Computed values

Compound & Symmetry & Case & Functional & Remark & Highest Γ-point phonon frequency [cm^-1] \\
\hline
Al1 As3 Ga2 & P3m1 & +1.2% (0001) biaxial strain & PBEsol & without LO-TO splitting & 368 \\